Calculated properties

- non-crystalline Si₃N₄ with 4.3 surface NH₂ and 4.3 surface NH per square nanometer, (cyclopentadienyl)tris(dimethylamido)hafnium adsorbed on a full inhibitor layer of CF3COOH (bound by CF3COOH + NH2* → C2O2F3* + NH3; 3.4 per nm²), supercell area of 1.16 nm²: r²SCAN+rVV10 (remark: one patch of a glass that a learned potential made; the slab has a lower form) minimum interatomic distance between Hf of the adsorbed molecule and F of the inhibitor layer 3.36 Å, vertical distance of the precursor's Hf above the undisturbed layer's highest heavy atom 0.8 Å, net QTAIM (Bader) charge of the adsorbed species 0.07 e